Task: estimate the DFT-HSE06 result for LiZnAsS₄ (space group I4̄, #82).
Answer: calculated smallest direct band-gap energy E_g,dir 3.36 eV

Task: estimate the DFT-HSE06 result for Ag₄HgGe₂S₇ (space group Cc, #9).
Answer: calculated smallest direct band-gap energy E_g,dir 1.65 eV, density 5.15 g cm⁻³ and energy relative to competing phases 2 meV/atom
Measurements on Ag4HgGe2S7 (Cc) find a density of 5.321 g/cm³ (monoclinic, calculated from X-ray cell).

Q: What does r²SCAN+D4 give for Nb2TeBr3 (space group P-1)?
A: The calculated smallest direct band-gap energy E_g,dir is 0.70 eV.

Q: What does DFT-HSE06 give for Mg3ZnS4 (space group P-43m)?
A: The calculated smallest direct band-gap energy E_g,dir is 4.10 eV.

Q: What does DFT-HSE06 give for HgAl₂S₄ (space group P4̄2c, #112)?
A: The calculated smallest direct band-gap energy E_g,dir is 3.19 eV.

Task: estimate the DFT-HSE06 result for BaLuAgTe₃ (space group Cmcm, #63).
Answer: calculated smallest direct band-gap energy E_g,dir 1.67 eV

Task: estimate the r²SCAN+rVV10 result for K₂Sn₂O₃ (space group I2₁3, #199).
Answer: calculated smallest direct band-gap energy E_g,dir 1.40 eV

Q: What does DFT-HSE06 give for YCu₃I₆ (space group P3̄1c, #163)?
A: The calculated smallest direct band-gap energy E_g,dir is 3.24 eV.

Task: estimate the DFT-HSE06 result for Ca2BeN2 (space group Ibam).
Answer: calculated smallest direct band-gap energy E_g,dir 2.77 eV

Task: estimate the DFT-HSE06 result for LaBi₅O₉ (space group Cm, #8).
Answer: calculated smallest direct band-gap energy E_g,dir 2.13 eV and calculated E_g (with SOC) 2.06 eV

Task: estimate the DFT-HSE06 result for KScSe₂ (space group R3̄m, #166).
Answer: calculated smallest direct band-gap energy E_g,dir 3.11 eV, density 3.84 g cm⁻³ and energy relative to competing phases -120 meV/atom

Q: What does DFT-HSE06 give for Sb₂SiO₅ (space group Cmc2₁, #36)?
A: The calculated smallest direct band-gap energy E_g,dir is 5.00 eV, the calculated E_g (with SOC) is 4.45 eV, the density is 3.59 g cm⁻³ and the energy relative to competing phases is 44 meV/atom.